Calculated properties

We ran r2SCAN on NaCuS [P63/mmc] and found that its volume is 17.7 Å³ per atom.
When P63/mmc Ru(10-11) on Fm-3m Cu(110), fit 4 is calculated with r2SCAN+rVV10, the work of separation is 3.81 J/m², the shortest distance across is 2.34 Å and the contact potential is 0.457 eV.